Computed values

According to r²SCAN ΔSCF on r²SCAN+rVV10 geometries, a C atom (in C2H5S; bonded to 2 H, C and S) of reacted EtSH (split into C2H5S (on Si) and H (on Si)) on bare Si(100), with buckled dimers (p(2×2)) (coverage 0.85 per nm²) (remark: not checked against measurements; other products may be lower) has a core-level C 1s binding-energy shift (relative to C bonded to 2 H, C and S in gaseous EtSH) of -1.35 eV, an initial-state part of the C 1s shift (relative to C bonded to 2 H, C and S in gaseous EtSH) of 0.64 eV and a final-state (screening) part of the C 1s shift (relative to C bonded to 2 H, C and S in gaseous EtSH) of -1.99 eV.
According to r²SCAN ΔSCF on r²SCAN+rVV10 geometries, a C atom (in C9H17HfN2O3; bonded to H, 2 C and Hf; C-C 1.38 to 1.42 Å, C-Hf 2.52 Å) of the adsorbed product of the step O-Hf(C5H5)(NMe2)2* + O3 → O-Hf(NMe2)2(C5H5O3)* (earlier: HfCp(NMe2)3 binds at O-H and loses NMe2 as HNMe2) on hydroxylated monoclinic HfO2(-111), with 2.3 terminal OH and 2.3 bridging OH per nm² (coverage 0.76 per nm²) (remark: not checked against measurements; the product may have lower forms) has a core-level C 1s binding-energy shift (relative to C bonded to H, 2 C and Hf in gaseous HfCp(NMe2)3) of 0.14 eV, an initial-state part of the C 1s shift (relative to C bonded to H, 2 C and Hf in gaseous HfCp(NMe2)3) of 0.98 eV and a final-state (screening) part of the C 1s shift (relative to C bonded to H, 2 C and Hf in gaseous HfCp(NMe2)3) of -0.84 eV.
At the PBEsol ΔSCF on r²SCAN+rVV10 geometries level, a C atom (in a molecule with no bond to the surface; bonded to 3 H and Ga; C-Ga 1.98 Å; one of 2 alike) of intact adsorbed GaMe3 on amorphous SiO2 with 4.1 OH per nm² (coverage 0.69 per nm²) (remark: not checked against measurements; one small patch, and a learned potential made the glass; the surface is metastable, as it has a lower form) shows a core-level C 1s binding-energy shift (relative to C bonded to 3 H and Ga in gaseous GaMe3) of -0.51 eV.
According to PBEsol ΔSCF on r²SCAN+rVV10 geometries, a C atom (in CH3Zn; bonded to 3 H and Zn) of reacted ZnMe2 (split into CH3Zn (on O) and CH3 (on Al)) on clean α-Al2O3(0001) (surface concentration Γ = 0.73 nm⁻²) (remark: not checked against measurements; other products may be lower) has a core-level C 1s binding-energy shift (relative to C bonded to 3 H and Zn in gaseous ZnMe2) of -1.52 eV.
According to RPBE ΔSCF on r²SCAN+rVV10 geometries, a C atom (bonded to O, and to Ru of the surface) of intact adsorbed CO on Ru(0001)-p(2×2)-O (θ = 1/4, hcp sites) (surface concentration Γ = 0.99 nm⁻²) (remark: not checked against measurements) has a core-level C 1s binding-energy shift (relative to C bonded to O in gaseous CO, after adding the adsorbate-free surface's work function) of -5.66 eV.
At the r²SCAN ΔSCF on r²SCAN+rVV10 geometries level, a C atom (bonded to H and 2 C, and to Si of the surface; C-C 1.55 to 1.57 Å, C-surface Si 1.84 Å) of intact adsorbed aniline on bare (0001)-oriented β-Si3N4 surface (surface concentration Γ = 0.67 nm⁻²) (remark: not checked against measurements; the surface is metastable, as it has a lower form) shows a core-level C 1s binding-energy shift (relative to C bonded to H and 2 C in gaseous aniline, 1.39 and 1.39 Å from its heavy neighbours) of -0.06 eV, an initial-state part of the C 1s shift (relative to C bonded to H and 2 C in gaseous aniline, 1.39 and 1.39 Å from its heavy neighbours) of 1.24 eV and a final-state (screening) part of the C 1s shift (relative to C bonded to H and 2 C in gaseous aniline, 1.39 and 1.39 Å from its heavy neighbours) of -1.30 eV.
At the r²SCAN ΔSCF on r²SCAN+rVV10 geometries level, a C atom (bonded to H and 2 C, and to Mo of the surface) of intact adsorbed CoCp2 on clean (110) surface of molybdenum (surface concentration Γ = 0.89 nm⁻²) (remark: not checked against measurements; partly dissociated, with a bond stretched by over 18%) shows a core-level C 1s binding-energy shift (relative to C bonded to 4 H in gaseous CH4, after adding the adsorbate-free surface's work function) of -2.49 eV, an initial-state part of the C 1s shift (relative to C bonded to 4 H in gaseous CH4, after adding the adsorbate-free surface's work function) of 1.80 eV and a final-state (screening) part of the C 1s shift (relative to C bonded to 4 H in gaseous CH4, after adding the adsorbate-free surface's work function) of -4.29 eV.
According to r²SCAN ΔSCF on r²SCAN+rVV10 geometries, a C atom (bonded to 3 H and Al, and to Ir of the surface) of intact adsorbed AlMe2Cl on clean (111) surface of iridium (surface concentration Γ = 0.98 nm⁻²) (remark: not checked against measurements; partly dissociated, with a bond stretched by over 18%) has a core-level C 1s binding-energy shift (relative to C bonded to 3 H and Al in gaseous AlMe2Cl, after adding the adsorbate-free surface's work function) of -0.78 eV, an initial-state part of the C 1s shift (relative to C bonded to 3 H and Al in gaseous AlMe2Cl, after adding the adsorbate-free surface's work function) of 2.21 eV and a final-state (screening) part of the C 1s shift (relative to C bonded to 3 H and Al in gaseous AlMe2Cl, after adding the adsorbate-free surface's work function) of -2.99 eV.
According to PBEsol ΔSCF on r²SCAN+rVV10 geometries, a C atom (in C6H18HfN3; bonded to 3 H and N; one of 6 alike) of the adsorbed product of the step O-H* + Hf(NMe2)4 → O-Hf(NMe2)3* + HNMe2 on AlN(10-10) with one OH on each surface Al atom and one H on each surface N atom (surface concentration Γ = 1.08 nm⁻²) (remark: not checked against measurements; the surface is metastable, as it has a lower form; the product may have lower forms) has a core-level C 1s binding-energy shift (relative to C bonded to 3 H and N in gaseous Hf(NMe2)4) of -1.21 eV.